When Sc3BN in I4mm is calculated with r2SCAN, the density is 3.39 g/cm³, the energy above competing phases is 334 meV/atom, the cohesive energy is 5.43 eV/atom and the states at Fermi level is 0.61 per eV per atom.
We ran r2SCAN+rVV10 on AlI3 in P21/c and found that its density is 4.14 g/cm³, its energy above competing phases is -203 meV/atom and its cohesive energy is 2.76 eV/atom. In experiments on it, the density is 3.98 g/cm³ (288 to 298 K) and the cohesive energy is 2.46 eV per atom (heats of formation).
We ran r2SCAN+rVV10 on NbTlOBr4 in C2 and found that its density is 5.55 g/cm³, its energy above competing phases is -24 meV/atom and its cohesive energy is 3.97 eV/atom.
We ran r2SCAN on D022-Ga3Ti and found that its density is 6.91 g/cm³, its energy above competing phases is -35 meV/atom, its cohesive energy is 3.70 eV/atom and its states at Fermi level is 0.33 per eV per atom.
When CsPd2As2 in C2/m is calculated with r2SCAN+rVV10, the density is 6.35 g/cm³, the energy above competing phases is -34 meV/atom, the cohesive energy is 3.71 eV/atom and the states at Fermi level is 0.28 per eV per atom.
We ran r2SCAN+rVV10 on LiPb3InSe5 in Cm and found that its density is 7.20 g/cm³, its energy above competing phases is 52 meV/atom and its cohesive energy is 3.47 eV/atom.
We ran r2SCAN+rVV10 on TlPdKP2 in Cmcm and found that its density is 5.53 g/cm³ and its cohesive energy is 3.33 eV/atom.
We ran r2SCAN on CaBe2Sb2 in P-3m1 and found that its density is 4.52 g/cm³, its energy above competing phases is 46 meV/atom and its cohesive energy is 3.35 eV/atom.